First-principles data

With HISS, we obtain for a Si vacancy close to the SiO2/strained Si0.75Ge0.25(001) interface (in-plane lattice constant of Si) (3.5 Å deep in Si0.75Ge0.25, measured from interface 1) (remark: one site in one model; one charge is only metastable; the defect moves or rebonds away from this site; a nearby site is lower; a lower state of another sort isn't counted; includes a wider rearrangement of the stack; the same calculation in HSE06 missed its lab check) a transition level above valence band of Si0.75Ge0.25 (+2/0) of -0.07 eV.
With HISS, we obtain for a Si vacancy near the pseudomorphic Si0.75Ge0.25/Si(001) interface (depth in Si = 3.4 Å, relative to interface 1) (remark: one site in one model; a nearby site is lower; a lower state of another sort isn't counted; the same calculation in HSE06 missed its lab check) a transition level above valence band of Si0.75Ge0.25 (+1/0) of 0.20 eV and a transition level above valence band of Si0.75Ge0.25 (0/-1) of 0.61 eV.